Computed values

* IrCu (P4/mmm): DFT-r2SCAN DOS near E_F (about ±0.4 eV) 1.317 states/eV per atom
* Cu (Fm-3m), (111) surface, 12.3 Å film: PET-MAD-S 1.6 (machine-learned potential) surface formation energy 1.6 J/m^2; vs experimental value: Cu (Fm-3m): mean surface energy 1.7 J/m² (solid-vapor)
* karrooite (Ti2MgO5), (001) surface, film 15.0 angstroms in thickness: SevenNet-0 (machine-learned potential) surface formation energy 1.0 J/m^2
* NiCoAs2 (P-3m1), (11-20) surface, film 5.4 angstroms in thickness: MACE-MPA-0 (machine-learned potential) surface formation energy 1.1 J/m^2
* Mo3NbC2N2 (P3m1), phosphorus on the carbon site (next to 6 Mo), on 1 of 8 sublattice sites: DFT-PBE substitution energy E_sub 0.3 eV
* TaHfCN (R3m), neutral carbon on the nitrogen site, calculated in a cell of 28 atoms: DFT-PBE DOS near E_F (about ±0.4 eV) 0.271 states/eV per atom
* rhombohedral Bi2Se3, free-standing 2D crystal, 1L: PBE+D3 conduction band minimum below the vacuum level 5.0 eV
* PtNi (R-3m), (11-20) surface, film 4.0 angstroms in thickness: DFT-PBEsol surface formation energy 2.4 J/m^2
* ZnCdSe2 (P3m1), (11-20) surface, film 4.1 angstroms in thickness: PW91 (remark: doubtful: it includes the strain energy of another functional's geometry) surface formation energy 0.2 J/m^2
* SnSi2 (Imm2), (010) surface, hydrogen-terminated film, 12.3 Å thick: DFT-PBEsol E_vac − E_VBM 4.4 eV
* HfC, (001)-oriented film, thickness ≈ 9 Å, Ta substituted for the outermost Hf: DFT-PBEsol DOS near E_F (about ±0.2 eV) 0.188 states/eV per atom
* δ-Ni2Al3, neutral nickel vacancy, calculated in a cell of 30 atoms: DFT-PBEsol DOS near E_F (about ±0.4 eV) 0.298 states/eV per atom
* alpha-SnS (Pnma), free-standing 2D crystal, N = 2 layers: HSE06@PBE E_vac − E_VBM 4.7 eV; vs experimental value: SnS (Pnma): ionisation energy 4.71 eV (single crystal, 300 K, XPS)
* BiSb3Te6 (Pm), free-standing 2D crystal, 1L: RPBE+D3 conduction band minimum below the vacuum level 4.1 eV
* CuAu-ordered InAlAs2: PBE+D3 Debye temperature from elastic constants 294.7 K
* YOI (P4/nmm): PBE+D3(BJ) E_f -3.0 eV per atom